## Ce2Cs2TeS3 (No. 156)
r2SCAN+rVV10 results
EFG tensor eigenvalue V_zz for Te: 3.46 ×10²¹ V/m²
asymmetry parameter η of the Te EFG tensor: 0.00

## rhombohedral chromium(III) sulfide (No. 148)
r2SCAN results
m_n* parallel to the (001) plane: 1.6 m_0
electron effective mass along c: 0.62 m_0

## PuMgPb2O8 (No. 65)
r2SCAN results
minimum plutonium–oxygen bond distance d_min: 2.00 Å
minimum magnesium–oxygen bond distance d_min: 2.12 Å
minimum lead–oxygen bond distance d_min: 2.13 Å

## Ca2ZnSb2 (Cmc21)
r2SCAN+rVV10 results
average Bader volume of Ca: 15.1 Å^3
average Bader volume of Zn: 18.3 Å^3
average Bader volume of Sb: 45.1 Å^3

## Rh12BaB6 (No. 166)
r2SCAN results
number of electrons in occupied 5p states per Ba atom: 5.9
occupied Ba 5p band centre relative to E_F: -12.81 eV
number of electrons in occupied 4d states per Rh atom: 8.2
occupied Rh 4d band centre relative to E_F: -3.07 eV
number of electrons in occupied 2p states per B atom: 2.4
occupied B 2p band centre relative to E_F: -4.37 eV

## La8P3Te4S (No. 166)
r2SCAN+rVV10 results
minimum lanthanum–phosphorus bond distance d_min: 2.96 Å
minimum lanthanum–sulfur bond distance d_min: 2.99 Å
minimum lanthanum–tellurium bond distance d_min: 3.26 Å

## PuTlRb2Cl6 (No. 14)
r2SCAN+U results
depth of the opposite-spin VBM below the overall VBM: 1.16 eV
opposite-spin CBM relative to the overall CBM: 1.61 eV

## Pd7SrSb2P2 (No. 12)
r2SCAN results
magnitude of the Sb quadrupole coupling constant: 136 MHz
highest Sb NQR frequency: 37.8 MHz
EFG tensor eigenvalue V_zz for P: -1.84 ×10²¹ V/m²
asymmetry parameter η of the P EFG tensor: 0.02

## Pd6Ca2P3 (No. 189)
r2SCAN results
resistivity × MFP, worst axis: 36.7 ×10⁻¹⁶ Ω m²

## AlZnDy (No. 194)
r2SCAN results
minimum zinc–aluminum bond distance d_min: 2.56 Å
minimum dysprosium–zinc bond distance d_min: 3.13 Å

## Ni3YSi3 (No. 139)
r2SCAN results
orbital-resolved DOS at E_F for Y 4d (eV⁻¹ per Y atom): 0.42
orbital-resolved DOS at E_F for Ni 3d (eV⁻¹ per Ni atom): 0.36
orbital-resolved DOS at E_F for Si 3p (eV⁻¹ per Si atom): 0.24

## Ga2ZnCu4Sc (No. 166)
r2SCAN results
number of electrons in occupied 4s states per Ga atom: 1.3
occupied Ga 4s band centre relative to E_F: -7.03 eV
number of electrons in occupied 4p states per Ga atom: 3.0
occupied Ga 4p band centre relative to E_F: -3.34 eV

## Hf2FeCo (P4/mmm)
r2SCAN results
net magnetization: 0.29 μB per atom

## PtPdTi2 (No. 123)
r2SCAN results
compression modulus: 187 GPa

## Au3NiSc2 (No. 99)
r2SCAN results
density of states at the Fermi level with spin-orbit coupling: 0.48 per eV per atom

## Au2PtSc5 (No. 55)
r2SCAN results
L*: 74
CIE 1976 a* coordinate: 3
CIELAB b*: 6
CIELAB chroma: 7

## InTi4C2 (No. 166)
r2SCAN results
number of electrons in occupied 3d states per Ti atom: 2.8
occupied Ti 3d band centre relative to E_F: -2.17 eV
number of electrons in occupied 5s states per In atom: 1.2
occupied In 5s band centre relative to E_F: -5.65 eV
number of electrons in occupied 5p states per In atom: 2.4
occupied In 5p band centre relative to E_F: -3.02 eV

## Ba3CoON2 (P4/mmm)
r2SCAN results
net magnetization: 0.00 μB per atom

## Hf2NiSb (P21/m)
r2SCAN results
number of electrons in occupied 5p states per Sb atom: 3.7
occupied Sb 5p band centre relative to E_F: -4.03 eV

## NiCoYSi2 (No. 119)
r2SCAN results
EFG tensor eigenvalue V_zz for Ni: -2.15 ×10²¹ V/m²
asymmetry parameter η of the Ni EFG tensor: 0.00
magnitude of the Ni quadrupole coupling constant: 8.41 MHz
highest Ni NQR frequency: 4.21 MHz
EFG tensor eigenvalue V_zz for Si: 2.23 ×10²¹ V/m²
asymmetry parameter η of the Si EFG tensor: 0.19

## KAcS2O8 (No. 2)
r2SCAN results
formation energy: -2.32 eV atom⁻¹

## KMg6P7O24 (No. 11)
r2SCAN results
electron DOS effective mass: 0.49 m_0
electron effective density of states (Nc) at room temperature: 8.6e+18 per cm³
E_CB2 − E_CB1: 0.05 eV
hole mass: 8.2 m_0
density of states effective mass of holes: 5.6 m_0
300 K effective density of valence-band states N_V: 3.4e+20 per cm³

## Ti3AuN2 (No. 194)
r2SCAN results
T_lum (film thickness 10 nm): 23 %
width of the hyperbolic region: 0.00 eV
mean imaginary part of the interband dielectric function from 800 to 2500 nm: 45

## rhombohedral lanthanum oxyfluoride (No. 166)
r2SCAN results
m_n* parallel to the (001) plane: 1.2 m_0

## GaBaSbF (No. 129)
r2SCAN+rVV10 results
plasma energy ħω_p: 4.40 eV
rms band velocity at the Fermi level: 10.5 ×10⁵ m/s
electrical resistivity times electron MFP: 28.6 ×10⁻¹⁶ Ω m²
minimum plasma energy ħω_p: 1.16 eV
largest principal value of ω_p: 5.33 eV
best-axis ρλ: 20.1 ×10⁻¹⁶ Ω m²

## Mg2La5 (No. 12)
r2SCAN results
net magnetization: 0.00 μB per atom

## TaRhMnO6 (No. 102)
HSE06 results
calculated minimum direct energy gap: 2.32 eV
bandgap calculated with spin–orbit coupling (SOC): 2.16 eV

## Mn3Cr3Te8 (R-3m)
r2SCAN+rVV10 results
average volume per atom: 27.2 Å³ per atom

## Fe2LaBa2O7 (No. 139)
HSE06 results
calculated bandgap energy: 0.00 eV

## HfBaSi2O7 (No. 5)
r2SCAN shifted to the HSE06 gap results
zero-frequency electronic refractive index: 1.76
high-frequency dielectric constant: 3.11
refractive index at 589 nm: 1.78
long-wavelength refractive-index anisotropy: 0.040
589 nm birefringence: 0.041
reciprocal dispersive power: 57

## Hf2MnTl3Se6 (No. 12)
r2SCAN+rVV10 results
orbital-resolved DOS at E_F for Tl 6s (eV⁻¹ per Tl atom): 0.027
orbital-resolved DOS at E_F for Tl 6p (eV⁻¹ per Tl atom): 0.67
orbital-resolved DOS at E_F for Mn 3d (eV⁻¹ per Mn atom): 0.14
orbital-resolved DOS at E_F for Hf 5d (eV⁻¹ per Hf atom): 0.38
orbital-resolved DOS at E_F for Se 4p (eV⁻¹ per Se atom): 0.058

## Cu3LaSr (No. 63)
r2SCAN results
average Bader volume of Sr: 25.3 Å^3
average Bader volume of La: 23.3 Å^3
average Bader volume of Cu: 24.1 Å^3